Calculated properties

| Crystal | Symmetry | Method | Result |
|---|---|---|---|
| NaHgSb | Pnma | r2SCAN+rVV10 | density 6.43 g/cm³; cohesive energy 1.81 eV/atom |
| YPt$_2$Te$_6$ | P$\bar{3}$m1 | rev-vdW-DF2 | density 8.39 g/cm³; energy above competing phases 33 meV/atom; states at Fermi level 0.25 per eV per atom |
| K$_3$Li(SO$_4$)$_2$ | P$\bar{3}$m1 | r2SCAN meta-GGA | density 2.74 g/cm³; energy above competing phases 25 meV/atom; cohesive energy 4.37 eV/atom |
| Ca$_2$ZnPN | P4/mmm | r2SCAN meta-GGA | density 3.53 g/cm³; energy above competing phases 148 meV/atom; cohesive energy 3.68 eV/atom; states at Fermi level 0.05 per eV per atom |